Calculated properties

the aqueous cleavage of the Si-H bond of Si(SiH3)3-H (a cluster model of silicon) by OH⁻ with N(CH3)4⁺, 3 further explicit waters, etchant at 1 mol/L, its parts already together, associative path by ωB97M-V/SMD//B3LYP-D4 (remark: this method missed its lab check; in ωB97M-V/SMD it lies below a neighboring minimum, so is no barrier from that side) -> free energy of the second transition state (Si–H bond breaking) relative to the isolated reactants at 25 °C 70.7 kJ mol⁻¹
Si-N bond breaking in silicon nitride (modeled by the cluster Si(NH2)3-NH2) by an aqueous HF/HOAc etchant, 3 further explicit waters, etchant at 1 mol/L, its parts already together, associative path by ωB97M-V/SMD//B3LYP-D4 (remark: this method missed its lab check; in ωB97M-V/SMD it lies below a neighboring minimum, so is no barrier from that side) -> ΔG‡(TS2, H transfer) measured from the separated reactants at 25 °C -51.1 kJ mol⁻¹, ΔG‡ for Si-O bond formation via TS3 measured from the separated reactants at 25 °C -44.0 kJ mol⁻¹, ΔG(isolated reactants → H-transfer TS4) at 25 °C -53.8 kJ mol⁻¹
the aqueous cleavage of the Si-N bond of Si(NH2)2F-NHSiH3 (a cluster model of silicon nitride) by H2O2 (keeping its O-O bond), 3 further explicit waters, etchant at 1 mol/L, associative path by r2SCAN-D4/SMD//B3LYP-D4 (remark: this method missed its lab check; in ωB97M-V/SMD it lies below a neighboring minimum, so is no barrier from that side; a structure keeps a stray imaginary mode) -> ΔG‡(TS2, H transfer) measured from the separated reactants at 25 °C 26.1 kJ mol⁻¹
aqueous cleavage of the Si-Si bond of SiH3-SiH3 (a cluster model of silicon) by F⁻ with NH4⁺, 3 further explicit waters, etchant at 1 mol/L, its parts already together, associative path by PBE0-D3(BJ)/SMD//B3LYP-D4 (remark: this method missed its lab check; no saddle was found, so a constrained structure stands in for it) -> ΔG(separated reactants → TS2) for Si–Si bond cleavage at 25 °C 95.9 kJ mol⁻¹, ΔG‡ for Si-O bond formation via TS3 measured from the separated reactants at 25 °C 103.1 kJ mol⁻¹
the aqueous cleavage of the B-O bond of BF2-OSi(OH)3 (a cluster model of borosilicate glass) by water (helped by H3PO4), 3 further explicit waters, etchant at 1 mol/L, associative path by ωB97M-V/SMD//B3LYP-D4 (remark: this method missed its lab check; in ωB97M-V/SMD it lies below a neighboring minimum, so is no barrier from that side) -> free energy at 25 °C of the second activated complex (2 hydrogen transfers) relative to the sum of the individual reactant free energies -14.1 kJ mol⁻¹
the aqueous cleavage of the Ge-Si bond of Ge(GeH3)(SiH3)(OH)-SiH3 (a cluster model of SiGe) by OH⁻, 3 further explicit waters, etchant at 1 mol/L, associative path by LC-ωPBE-D3(BJ)/SMD//B3LYP-D4 (remark: this method missed its lab check; no saddle was found, so a constrained structure stands in for it) -> free energy of the second transition state (Ge–Si bond breaking) relative to the isolated reactants at 25 °C 96.0 kJ mol⁻¹
aqueous cleavage of the Si-Si bond of SiF-Si at a corner of a ten-atom cage cut from silicon and capped with H, as on a (111) face (a cluster model of silicon) by F⁻, 3 further explicit waters, etchant at 1 mol/L, associative path by LC-ωPBE-D3(BJ)/SMD//B3LYP-D4 (remark: this method missed its lab check; no saddle was found, so a constrained structure stands in for it) -> ΔG(separated reactants → TS2) for Si–Si bond cleavage at 25 °C 96.2 kJ mol⁻¹, ΔG‡ for Si-O bond formation via TS3 measured from the separated reactants at 25 °C 103.5 kJ mol⁻¹
hydrolysis of the Ga–As bond in the GaAs cluster model Ga(OH)2(H2O)-AsH2 by H2O in aqueous solution, 4 further explicit waters, in pure water, hydrolysis by r2SCAN-D4/SMD//B3LYP-D4 (remark: this method missed its lab check; in ωB97M-V/SMD it lies below a neighboring minimum, so is no barrier from that side; includes the metal's uptake of water; the metal may hold too few waters) -> free energy of the second transition state (Ga–As bond breaking) relative to the isolated reactants at 25 °C 14.9 kJ mol⁻¹